Simulation summary

crystal & system & functional & remark & thermochemical threshold at 0 K [eV] \\
\hline
gas-phase dissociative ionization e⁻ + Ni(CO)2(thf) → Ni(CO)(thf) + CO⁺ + 2 e⁻ & thf: tetrahydrofuran & PBE0-D3(BJ)//ωB97X-D3(BJ) & not checked against measurements & 15.35 \\
gas-phase dissociative ionization e⁻ + ZnEt2 → ZnEt⁺ + C2H5 + 2 e⁻ & - & B2GP-PLYP-D3(BJ)//ωB97X-D3(BJ) & not checked against measurements & 9.66 \\
the gas-phase ion-pair formation e⁻ + Co(OMe)2 → Co(OMe)⁻ + OCH3⁺ (rearranged) + e⁻ & - & PBE0-D3(BJ)//ωB97X-D3(BJ) & not checked against measurements & 9.91 \\
the gas-phase dissociative ionization e⁻ + Mo(CO)5 → Mo(CO)4 + CO⁺ + 2 e⁻ & - & ωB97M-V//ωB97X-D3(BJ) & not checked against measurements & 15.71 \\
ionizing electron–Mg(O$_2$CH)$_2$ collision in the gas phase that yields the Mg(O$_2$CH) cation, a neutral O$_2$CH fragment and 2 free electrons & - & CCSD(T)//ωB97X-D3(BJ) & not checked against measurements & 12.74 \\
reaction InH$_2$(OH)(g) + e⁻ → InH$_2$(g) + OH⁻(g) & - & ωB97M-V//ωB97X-D3(BJ) & not checked against measurements & 2.22 \\
formation of the BiF$_2$⁺/F⁻ ion pair in electron collisions with free BiF$_3$ molecules & - & r²SCAN-D4//ωB97X-D3(BJ) & not checked against measurements & 9.90 \\
gas-phase ion-pair formation e⁻ + Si(NMe2)(OMe)2 → Si(OMe)2⁺ + NMe2⁻ + e⁻ & - & CCSD(T)//ωB97X-D3(BJ) & not checked against measurements & 10.04 \\
gas-phase dissociative ionization e⁻ + SiMe2(NH2)2 → SiMe(NH2)2⁺ + CH3 + 2 e⁻ & - & ωB97M-V//ωB97X-D3(BJ) & not checked against measurements & 9.32 \\
the gas-phase ion-pair formation e⁻ + Ru(CO)3(NH3) → Ru(CO)2(NH3)⁻ + CO⁺ + e⁻ & - & ωB97M-V//ωB97X-D3(BJ) & not checked against measurements & 15.30 \\
gas-phase dissociative ionization e⁻ + ZrF4(NCMe) → ZrF3(NCMe)⁺ + F + 2 e⁻ & NCMe: acetonitrile & r²SCAN-D4//ωB97X-D3(BJ) & not checked against measurements & 12.23 \\
the gas-phase ion-pair formation e⁻ + HfF(NH3) → Hf(NH3)⁺ + F⁻ + e⁻ & - & B2GP-PLYP-D3(BJ)//ωB97X-D3(BJ) & not checked against measurements; spin-contaminated & 9.15 \\
ionizing electron–Ge(OH)$_3$ collision in the gas phase that yields the Ge(OH)$_2$ cation, a neutral OH fragment and 2 free electrons & - & r²SCAN-D4//ωB97X-D3(BJ) & not checked against measurements & 11.69 \\
the gas-phase ion-pair formation e⁻ + AlCl(OtBu) → AlCl⁻ + OtBu⁺ (rearranged) + e⁻ & - & B2GP-PLYP-D3(BJ)//ωB97X-D3(BJ) & not checked against measurements & 8.73 \\
formation of the BaF⁺/F⁻ ion pair in electron collisions with free BaF$_2$ molecules & - & PBE0-D3(BJ)//ωB97X-D3(BJ) & not checked against measurements & 7.46 \\
dissociative attachment process e + CHCl$_2$Br → H⁻ + CCl$_2$Br in the gas phase & - & PBE0-D3(BJ)//ωB97X-D3(BJ) & not checked against measurements & 3.17 \\
gas-phase dissociative electron attachment e⁻ + Ga(CH2SiMe3)Cl2 → GaCl2 + CH2SiMe3⁻ & - & B2GP-PLYP-D3(BJ)//ωB97X-D3(BJ) & not checked against measurements & 2.54 \\
reaction TiCl$_2$(NH$_2$)(g) + e⁻ → TiCl$_2$(g) + NH$_2$⁻(g) & - & PBE0-D3(BJ)//ωB97X-D3(BJ) & not checked against measurements & 3.26 \\
formation of the SO$_2$⁺/Br⁻ ion pair in electron collisions with free SO$_2$Br molecules & - & B2GP-PLYP-D3(BJ)//ωB97X-D3(BJ) & not checked against measurements & 8.98 \\
gas-phase dissociative ionization e⁻ + ZnEt(NH2) → Zn(NH2)⁺ + C2H5 + 2 e⁻ & - & PBE0-D3(BJ)//ωB97X-D3(BJ) & not checked against measurements & 10.86 \\
ionizing electron–Hf(CF$_3$)Cl$_3$ collision in the gas phase that yields the HfCl$_3$ cation, a neutral CF$_3$ fragment and 2 free electrons & - & PBE0-D3(BJ)//ωB97X-D3(BJ) & not checked against measurements & 10.76 \\
gas-phase dissociative electron attachment e⁻ + IrMe(CO)2 → IrMe(CO)⁻ + CO & - & PBE0-D3(BJ)//ωB97X-D3(BJ) & not checked against measurements & 0.10 \\
e + MoCl$_2$I → Cl + MoClI+ + 2e (dissociative ionization, gas phase) & - & B2GP-PLYP-D3(BJ)//ωB97X-D3(BJ) & not checked against measurements & 12.21 \\
the gas-phase dissociative electron attachment e⁻ + LaCl2I → LaClI⁻ + Cl & - & B2GP-PLYP-D3(BJ)//ωB97X-D3(BJ) & not checked against measurements & 3.82 \\
gas-phase dissociative electron attachment e⁻ + SiMe2(NiPr2) → SiMe2 + NiPr2⁻ & - & r²SCAN-D4//ωB97X-D3(BJ) & not checked against measurements & 2.18 \\
the gas-phase dissociative ionization e⁻ + SnO(OH)2 → Sn(OH)2⁺ + O + 2 e⁻ & - & PBE0-D3(BJ)//ωB97X-D3(BJ) & not checked against measurements & 11.64 \\
gas-phase dissociative ionization e⁻ + nOctSH → CH3CH2CH2CH2CH2CH2CH2CH2S⁺ (rearranged) + H + 2 e⁻ & parent molecule: 1-octanethiol & r²SCAN-D4//ωB97X-D3(BJ) & not checked against measurements & 10.00 \\
gas-phase dissociative electron attachment e⁻ + SiH2(iBu) → SiH(iBu) + H⁻ & - & B2GP-PLYP-D3(BJ)//ωB97X-D3(BJ) & not checked against measurements & 2.37 \\
dissociative attachment process e + BH$_2$I → I⁻ + BH$_2$ in the gas phase & - & ωB97M-V//ωB97X-D3(BJ) & not checked against measurements & 0.75 \\
dissociative attachment process e + InCl$_2$ → Cl⁻ + InCl in the gas phase & - & B2GP-PLYP-D3(BJ)//ωB97X-D3(BJ) & not checked against measurements & -1.75 \\
gas-phase dissociative electron attachment e⁻ + GeHMe → GeMe + H⁻ & - & r²SCAN-D4//ωB97X-D3(BJ) & not checked against measurements & 2.14 \\
the gas-phase dissociative ionization e⁻ + iPr-fmd → (CH3)2CHNCHNC(CH3)2⁺ + H + 2 e⁻ & parent molecule: the neutral radical of the N,N'-diisopropylformamidinato ligand & PBE0-D3(BJ)//ωB97X-D3(BJ) & not checked against measurements & 9.34 \\